* Si5C [I-4m2]: DFT (r2SCAN) average DOS within approximately ±0.2 eV of the Fermi level 0.031 states/eV per atom
* CuLi5 [P4/mmm, no. 123], in the Ag5Cu lattice: DFT (r2SCAN) theoretical band gap 0.00 eV
* ThOHF [R-3m, no. 166]: r²SCAN+D3(BJ) density 8.672 g/cc, average nearest-neighbour interatomic distance 2.295 Å, cell parameter a 3.839 Å, unit-cell parameter c 24.12 Å, average F-site bond length (7 nearest neighbors) 2.571 Å
* VZr2N3 [Immm, no. 71]: hybrid DFT (HSE06) minimum optical phonon frequency ω_min at the Γ point (imaginary modes negative) 178.9 1/cm
* Zn2PbSiSbP3 [P1]: TASK theoretical band gap 0.26 eV
* IrRu5CrTi [Amm2, no. 38], P = 4 GPa: DFT (PBEsol) (remark: without LO-TO splitting) top zone-centre optical mode 255 1/cm
* Zn2MgSSe2 [I-4m2, no. 119]: hybrid DFT (HSE06) cell parameter a 4.012 Å, unit-cell parameter c 17.16 Å, density 4.151 g/cc, average nearest-neighbour interatomic distance 2.438 Å
* TlInRuH6 [P312]: RPA@r²SCAN (remark: doubtful: it includes the strain energy of another functional's geometry) E_form 0.12 eV/atom
* monoclinic WO3 [P2_1/c, no. 14], +2% axial strain in the [010] direction: hybrid DFT (HSE06) (remark: doubtful: the cells may differ in a second way, such as a distortion that only some of them made, so their differences needn't come from the stated change) theoretical band gap 2.66 eV [observed: unstrained WO3 (P21/c): band gap 2.6 eV (bulk)]
* YLaMg4 [F-43m, no. 216]: WC minimum optical phonon frequency ω_min at the Γ point (imaginary modes negative) 77.19 1/cm
* MgCd2HgSSe3 [Pm]: r²SCAN+SOC E_form -0.82 eV/atom
* ordered Cd0.5Hg0.25Zn0.25Se0.25S0.75 [Pmm2, no. 25]: optB88-vdW (remark: doubtful: it includes the strain energy of another functional's geometry) E_form -0.59 eV/atom
* ordered Cd0.5Hg0.5Te [Pmc2_1, no. 26]: OFR2 E_form -0.31 eV/atom
* W2ZnO4 [Fd-3m], -2.25% biaxial strain in the (111) plane, other dimensions held: vdW-DF3-opt2 average DOS within approximately ±0.4 eV of the Fermi level 0.368 states/eV per atom
* ordered In0.4Ga0.2Al0.4Sb [Imm2, no. 44]: DFT (PBEsol) Hill shear modulus 25.56 GPa, Young's modulus (Voigt–Reuss–Hill average) 65.25 GPa, ν (Hill average) 0.276, empirical-model Hv 3.860 GPa, isotropic aggregate V_P 4.013 km/s
* Na2GeBr4 [Cmmm, no. 65], in the Na2SnBr4 lattice: hybrid DFT (HSE06) theoretical direct band gap 3.842 eV